bare Mo(110), MoF6 adsorbed on a full inhibitor layer of trimethoxy(propyl)silane (bound by Si(nPr)(OMe)3 → SiC5H13O2* + CH2O* + ½ H2; 2.0 per nm²), 1.54 nm² cell, gas at 10 Pa by transition-state theory on r2SCAN+rVV10 (remark: not checked against measurements; it binds more strongly between the inhibitors; the adsorbed precursor is ionized, so this holds only at about one per cell; with estimated vibrations) -> lg θeq for molecular adsorption at 400 °C, with no reactions considered 0.0